Calculated properties

At the transition-state theory on HSE06-D3(BJ)//r2SCAN+rVV10 level, the reaction [C6H5N]H* + AlMe2(OiPr) → [C6H5N]AlMe(OiPr)* + CH4 (AlMe2(OiPr) = isopropoxodimethylaluminium) at a full inhibitor layer of aniline (bound by aniline + OH* → C6H6N* + H2O; 4.5 per nm²), less one molecule per cell, on a-Al₂O₃ with a surface OH coverage of 7.2 per nm² (supercell area 1.11 nm², p_gas = 10 Pa) (remark: not checked against measurements; one patch of a glass that a learned potential made; the slab has a lower form; with estimated vibrations) shows a log10 of the net rate per site in s⁻¹ at 150 °C, for this reaction in the absence of competing ones of -6.2, a log10 of the net rate per site in s⁻¹ at 250 °C, for this reaction in the absence of competing ones of -6.2 and a log10 of the net rate per site in s⁻¹ at 350 °C, for this reaction in the absence of competing ones of -6.1.
At the transition-state theory on rev-vdW-DF2//r2SCAN+rVV10 level, the reaction O-H* + MoO2Cl2 → O-MoOCl2(OH)* on amorphous MoO3 with 4.1 OH per nm² (a model of molybdenum's native oxide) (1.46 nm² cell, gas at 10 Pa) (remark: this method missed its lab check on sticking probabilities; an approximate top, which may be no true saddle; one patch of a glass that a learned potential made; the product can fall back, so it assumes a further step that takes 1 s; with estimated vibrations) shows a log10 of the net rate per site in s⁻¹ at 150 °C, for this reaction in the absence of competing ones of -13.1, a log10 of the net rate per site in s⁻¹ at 250 °C, for this reaction in the absence of competing ones of -13.2, a log10 of the net rate per site in s⁻¹ at 350 °C, for this reaction in the absence of competing ones of -13.3 and a log10 of the net rate per site in s⁻¹ at 450 °C, for this reaction in the absence of competing ones of -13.3.
At the transition-state theory on r2SCAN+rVV10 level, the reaction O-[C4H12NSi]* + HfCp(NMe2)3 → O-Hf(C5H5)(NMe2)2* + [C4H12NSi]NMe2 (HfCp(NMe2)3 = (cyclopentadienyl)tris(dimethylamido)hafnium) at a full inhibitor layer of bis(dimethylamino)dimethylsilane (bound by SiMe2(NMe2)2 + H* → SiC4H12N* + C2H7N; 2.1 per nm²), less one molecule per cell, on a-SiO₂ with a surface OH coverage of 4.1 per nm² (supercell area 1.45 nm², p_gas = 10 Pa) (remark: not checked against measurements; one patch of a glass that a learned potential made; the reference layer relaxed to a lower form; the slab has a lower form; with estimated vibrations) shows a log10 of the net rate per site in s⁻¹ at 150 °C, for this reaction in the absence of competing ones of -18.9, a log10 of the net rate per site in s⁻¹ at 250 °C, for this reaction in the absence of competing ones of -15.8 and a log10 of the net rate per site in s⁻¹ at 350 °C, for this reaction in the absence of competing ones of -13.8.
At the transition-state theory on HSE06-D3(BJ)//r2SCAN+rVV10 level, the reaction [C5HF6O2]* + Mo(CO)6 → [C5HF6O2]Mo(CO)5* + CO at a full inhibitor layer of hexafluoroacetylacetone (enol) (bound by Hhfac + NH2* → C5HO2F6* + NH3; 1.7 per nm²) on amorphous Si₃N₄ with 4.3×10¹⁴ cm⁻² NH₂ and 4.3×10¹⁴ cm⁻² NH (supercell area 1.16 nm², p_gas = 10 Pa) (remark: not checked against measurements; its edge-sharing tetrahedra may be unusually reactive; one patch of a glass that a learned potential made; the slab has a lower form; with estimated vibrations) shows a log10 of the net rate per site in s⁻¹ at 150 °C, for this reaction in the absence of competing ones of -17.0, a log10 of the net rate per site in s⁻¹ at 250 °C, for this reaction in the absence of competing ones of -13.8 and a log10 of the net rate per site in s⁻¹ at 350 °C, for this reaction in the absence of competing ones of -11.6.
At the transition-state theory on HSE06-D3(BJ)//r2SCAN+rVV10 level, the reaction [C2H3O2]* + Ru(EtCp)2 → EtCp* + [C2H3O2]Ru(EtCp)* (Ru(EtCp)2 = bis(ethylcyclopentadienyl)ruthenium) at a full inhibitor layer of acetic acid (bound by AcOH + OH* → C2H3O2* + H2O; 6.7 per nm²), less one molecule per cell, on a-HfO₂ with a surface OH coverage of 6.7 per nm² (supercell area 1.19 nm², p_gas = 10 Pa) (remark: not checked against measurements; from a constrained structure, not a true saddle; one patch of a glass that a learned potential made; the final products' energy is unknown; with estimated vibrations) shows a log10 of the net rate per site in s⁻¹ at 150 °C, for this reaction in the absence of competing ones of -52.3, a log10 of the net rate per site in s⁻¹ at 250 °C, for this reaction in the absence of competing ones of -42.7 and a log10 of the net rate per site in s⁻¹ at 350 °C, for this reaction in the absence of competing ones of -36.1.
At the transition-state theory on rev-vdW-DF2//r2SCAN+rVV10 level, the reaction MoO2Cl2 → MoOCl2* + O* at a full inhibitor layer of acetylacetone (enol) (bound by Hacac → C5H7O2* + ½ H2; 2.5 per nm²) on bare Ru(0001) (1.57 nm² cell, gas at 10 Pa) (remark: not checked against measurements; the inhibitors move aside, over an unknown barrier; the product can fall back, so it assumes a further step that takes 1 s; with estimated vibrations) shows a log10 of the net rate per site in s⁻¹ at 250 °C, for this reaction in the absence of competing ones of -7.8, a log10 of the net rate per site in s⁻¹ at 400 °C, for this reaction in the absence of competing ones of -9.1 and a log10 of the net rate per site in s⁻¹ at 550 °C, for this reaction in the absence of competing ones of -9.9.
According to transition-state theory on ωB97M-V//r2SCAN+rVV10, the reaction Si-H* + Hf(NEtMe)4 → Si-NEtMe* + HfH(NEtMe)3 (Hf(NEtMe)4 = tetrakis(ethylmethylamido)hafnium) on H/Si(100)-(2×1) at one H per dimer atom (supercell area 1.18 nm², p_gas = 10 Pa) (remark: r2SCAN+rVV10 missed its lab check on sticking probabilities; a higher saddle may lie on the way; an unconfirmed saddle; crowded by its periodic images; from a constrained structure, not a true saddle; with estimated vibrations) has a log10 of the net rate per site in s⁻¹ at 150 °C, for this reaction in the absence of competing ones of -6.6, a log10 of the net rate per site in s⁻¹ at 250 °C, for this reaction in the absence of competing ones of -6.3, a log10 of the net rate per site in s⁻¹ at 350 °C, for this reaction in the absence of competing ones of -6.0 and a log10 of the net rate per site in s⁻¹ at 450 °C, for this reaction in the absence of competing ones of -5.8.
According to transition-state theory on rev-vdW-DF2//r2SCAN+rVV10, the reaction HfCl4 → HfCl3* + Cl* at a full inhibitor layer of butanethiol (bound by BuSH + OH* → C4H9S* + H2O; 5.2 per nm²), less one molecule per cell, on a-InGaZnO₄ with a surface OH coverage of 6.9 per nm² (supercell area 1.16 nm², p_gas = 10 Pa) (remark: not checked against measurements; from a constrained structure, not a true saddle; one patch of a glass that a learned potential made; the slab has a lower form; the top may be a constrained point on the way into the layer; with estimated vibrations) has a log10 of the net rate per site in s⁻¹ at 150 °C, for this reaction in the absence of competing ones of 0.1, a log10 of the net rate per site in s⁻¹ at 250 °C, for this reaction in the absence of competing ones of -0.1 and a log10 of the net rate per site in s⁻¹ at 350 °C, for this reaction in the absence of competing ones of -1.2.
At the transition-state theory on optB88-vdW//r2SCAN+rVV10 level, the reaction HfCp(OMe)3 → Hf(OMe)3* + C5H5* (HfCp(OMe)3 = (cyclopentadienyl)trimethoxohafnium) on bare Cu(111) (0.88 nm² cell, gas at 10 Pa) (remark: r2SCAN+rVV10 missed its lab check on sticking probabilities; crowded by its periodic images; the product can fall back, so it assumes a further step that takes 1 s; with estimated vibrations) shows a log10 of the net rate per site in s⁻¹ at 150 °C, for this reaction in the absence of competing ones of -1.9, a log10 of the net rate per site in s⁻¹ at 250 °C, for this reaction in the absence of competing ones of -4.5, a log10 of the net rate per site in s⁻¹ at 350 °C, for this reaction in the absence of competing ones of -6.4 and a log10 of the net rate per site in s⁻¹ at 450 °C, for this reaction in the absence of competing ones of -7.8.
At the transition-state theory on r2SCAN+rVV10 level, the reaction Mo(CO)6 → Mo(CO)5* + CO* at a full inhibitor layer of butanoic acid (bound by nPrCOOH → C4H7O* + O* + ½ H2; 3.9 per nm²) on bare molybdenum(110) (supercell area 1.54 nm², p_gas = 10 Pa) (remark: not checked against measurements; an unconfirmed saddle; the inhibitors move aside, over an unknown barrier; with estimated vibrations) shows a log10 of the net rate per site in s⁻¹ at 150 °C, for this reaction in the absence of competing ones of -19.9, a log10 of the net rate per site in s⁻¹ at 250 °C, for this reaction in the absence of competing ones of -16.8 and a log10 of the net rate per site in s⁻¹ at 350 °C, for this reaction in the absence of competing ones of -14.7.
At the transition-state theory on r2SCAN+rVV10 level, the reaction N-H* + Mo(C6H6)2 → N-Mo(C6H6)(C6H6·H)* on AlN(0001) with θ(NH₂) = 0.75 and θ(NH₃) = 0.25 per top-layer Al atom (supercell area 1.00 nm², p_gas = 10 Pa) (remark: this method missed its lab check on sticking probabilities; a lower path may exist; a structure isn't fully relaxed; an upper limit; other bonds change too; the polar slab has an unscreened field; the product can fall back, so it assumes a further step that takes 1 s; with estimated vibrations) shows a log10 of the net rate per site in s⁻¹ at 150 °C, for this reaction in the absence of competing ones of -36.0, a log10 of the net rate per site in s⁻¹ at 250 °C, for this reaction in the absence of competing ones of -30.4, a log10 of the net rate per site in s⁻¹ at 350 °C, for this reaction in the absence of competing ones of -27.6 and a log10 of the net rate per site in s⁻¹ at 450 °C, for this reaction in the absence of competing ones of -25.6.
According to transition-state theory on r2SCAN+rVV10, the reaction [C4H10O3P]H* + MoOCl4 → [C4H10O3P]MoOCl3* + HCl at a full inhibitor layer of butylphosphonic acid (bound by BuPO3H2 → PC4H10O3* + ½ H2; 5.4 per nm²) on bare tungsten(110) (supercell area 1.48 nm², p_gas = 10 Pa) (remark: not checked against measurements; each molecule is taken to wait as the bound ion; from a constrained structure, not a true saddle; its electronic state is in doubt; the adsorbed precursor is ionized, so this holds only at about one per cell; the final products' energy is unknown; with estimated vibrations) has a log10 of the net rate per site in s⁻¹ at 250 °C, for this reaction in the absence of competing ones of -19.9, a log10 of the net rate per site in s⁻¹ at 400 °C, for this reaction in the absence of competing ones of -12.8 and a log10 of the net rate per site in s⁻¹ at 550 °C, for this reaction in the absence of competing ones of -8.3.
According to transition-state theory on r2SCAN+rVV10, the reaction Zr(NMe2)4 → Zr(NMe2)3* + NMe2* (with further changes of bonds; Zr(NMe2)4 = tetrakis(dimethylamido)zirconium) on hydroxylated m-ZrO₂(1̄11), bridging OH coverage 4.5 nm⁻² (supercell area 1.33 nm², p_gas = 10 Pa) (remark: this method missed its lab check on sticking probabilities; a lower path may exist; includes a rearrangement of the surface; other bonds change too; with estimated vibrations) has a log10 of the net rate per site in s⁻¹ at 150 °C, for this reaction in the absence of competing ones of -3.5, a log10 of the net rate per site in s⁻¹ at 250 °C, for this reaction in the absence of competing ones of -0.2, a log10 of the net rate per site in s⁻¹ at 350 °C, for this reaction in the absence of competing ones of 1.9 and a log10 of the net rate per site in s⁻¹ at 450 °C, for this reaction in the absence of competing ones of 2.4.
At the transition-state theory on optB88-vdW//r2SCAN+rVV10 level, the reaction [C6H5N]H* + Ru(EtCp)2 → [C6H5N]Ru(EtCp)* + EtCpH (Ru(EtCp)2 = bis(ethylcyclopentadienyl)ruthenium) at a full inhibitor layer of aniline (bound by aniline + OH* → C6H6N* + H2O; 3.9 per nm²), less one molecule per cell, on a-Ta₂O₅ with a surface OH coverage of 4.7 per nm² (supercell area 1.27 nm², p_gas = 10 Pa) (remark: not checked against measurements; crowded by its periodic images; one patch of a glass that a learned potential made; the slab has a lower form; with estimated vibrations) shows a log10 of the net rate per site in s⁻¹ at 150 °C, for this reaction in the absence of competing ones of -22.7, a log10 of the net rate per site in s⁻¹ at 250 °C, for this reaction in the absence of competing ones of -18.8 and a log10 of the net rate per site in s⁻¹ at 350 °C, for this reaction in the absence of competing ones of -16.2.
At the transition-state theory on optB88-vdW//r2SCAN+rVV10 level, the reaction MoO2Cl2 → MoO2Cl* + Cl* at a full inhibitor layer of HCOOH (bound by HCOOH → CHO2* + ½ H2; 5.6 per nm²) on bare TiN(100) surface (supercell area 1.78 nm², p_gas = 10 Pa) (remark: not checked against measurements; from a constrained structure, not a true saddle; other bonds change too; the inhibitors move aside, over an unknown barrier; the product can fall back, so it assumes a further step that takes 1 s; with estimated vibrations) shows a log10 of the net rate per site in s⁻¹ at 250 °C, for this reaction in the absence of competing ones of -14.9, a log10 of the net rate per site in s⁻¹ at 400 °C, for this reaction in the absence of competing ones of -14.6 and a log10 of the net rate per site in s⁻¹ at 550 °C, for this reaction in the absence of competing ones of -14.5.